Simulation summary

Formula	Symmetry	System	Theory	Remark	Result
gas-phase ion-pair formation e⁻ + TiCl2(NEtMe) → TiCl(NEtMe)⁺ + Cl⁻ + e⁻	-	-	B2GP-PLYP-D3(BJ)//ωB97X-D3(BJ)	not checked against measurements	thermochemical onset at 0 K 7.65 eV
amorphous Si2N2O surface terminated with 1.7 NH2, 3.4 OH and 3.4 NH groups per nm²	-	reaction O-H* + Si3H8 → O-SiH2(SiH3)* + SiH4, 1.18 nm² cell, gas at 10 Pa	transition-state theory on r2SCAN+rVV10	this method missed its lab check on sticking probabilities; its edge-sharing tetrahedra may be unusually reactive; one patch of a glass that a learned potential made; the slab has a lower form; with estimated vibrations	log10 of the pre-exponential factor for the reaction from the adsorbed state in s⁻¹ at 250 °C 11.6; log10 k_fwd (k_fwd in s⁻¹, adsorbed reactant) at 250 °C -3.0
substitutional Cl at the O site in a-InGaZnO with In:Ga:Zn = 1:3:6	-	at an O site originally bonded to Ga at 1.83 Å, Zn at 1.94 Å, Zn at 1.94 Å, Zn at 2.40 Å	DD-PBE0	a learned potential made the glass; not checked against measurements; one site in one model	V_O filling energy per ½Cl2 (charge 0 vacant, +1 occupied, ε_F at the CBM, negative if energy is released) -0.73 eV; V_O filling energy per ½Cl2 (charge +2 vacant, +1 occupied, ε_F at the CBM, negative if energy is released) -2.14 eV
Os (osmium)	P6_3/mmc, no. 194	free-standing 0.96 nm diameter [2-1-10] nanowire, 14 atoms per repeat	DFT (r2SCAN)	not checked against measurements; magnetic here, unlike the bulk, perhaps spuriously	energy per atom relative to the bulk crystal at 0 K 1.411 eV atom⁻¹; surface excess energy based on nominal area at 0 K 3.85 J m-2
amorphous mixed oxide of indium, gallium and zinc in the atomic proportions 4:1:1	-	O atom (bonded to 4 In; 3.78 Å from the defect) at interstitial H (charge +1; as a hydroxyl; nearest metals In at 2.7 Å, In at 2.7 Å, In at 2.8 Å, In at 3.0 Å and In at 3.1 Å)	DFT (r2SCAN)	not checked against measurements; a learned potential made the glass; the structure isn't a minimum in HSE06; includes a lasting rearrangement of the glass; without the cell's charged background, about 0.2 eV higher per unit of positive charge; with the core hole its sign may differ	initial-state ΔBE(O 1s) vs. the O mean in the defect-free film 0.50 eV; O 1s BE shift (initial state only, same atom, defective minus pristine) -0.22 eV
reaction Ir(EtCp)(chd)* + H* → Ir(chd)* + EtCpH* on Ir(111)	-	EtCpH: 1-ethylcyclopentadiene, chd: 1,3-cyclohexadiene	optB88-vdW//rev-vdW-DF2	the same calculation in rev-vdW-DF2 missed its lab check; the path may rise further; only an estimate, as no saddle converged	reaction barrier referenced to the separately adsorbed reactants 1.38 eV
bixbyite indium oxide	-	Ni substitutional on In, on the In site with 6 O neighbours at a mean 2.18 Å, net spin 0 μB at charge +1 and 1 μB at charge 0	DFT (r2SCAN)	such values missed their lab check	lattice relaxation energy in charge state +1, starting from the relaxed structure of charge state 0 0.85 eV; S_HR in charge state +1, from the geometry of charge state 0 19; effective phonon frequency ħΩ for charge state +1 in the +1/0 configuration coordinate diagram 40 meV; lattice relaxation energy in charge state 0, starting from the relaxed structure of charge state +1 0.88 eV; S_HR in charge state 0, from the geometry of charge state +1 22; effective phonon frequency ħΩ for charge state 0 in the +1/0 configuration coordinate diagram 35 meV
zinc-blende gallium phosphide	F-43m, no. 216	complex formed by an O substitutional on P and a Zn substitutional on Ga, net spin 1 μB at charge -1 and 0 μB at charge -2	HSE06 + one-dimensional multiphonon theory	one charge is never the lowest (negative U); the pair isn't bound at some charges; one vibration describes it poorly; from an extrapolated curve; other routes probably dominate; such values missed their lab check badly, and real capture can be far faster	direct NMP hole capture cross section, 300 K, charge state -2 7.2e-19 cm²; direct NMP hole capture cross section, 150 K, charge state -2 2.3e-20 cm²; direct NMP hole capture cross section, 450 K, charge state -2 6.8e-18 cm²; hole capture coefficient C_p at room temperature by direct multiphonon capture, initial charge state -2 1e-11 cm³/s; apparent activation energy E_σ for hole capture at charge -2, from the cross-section near 300 K 0.15 eV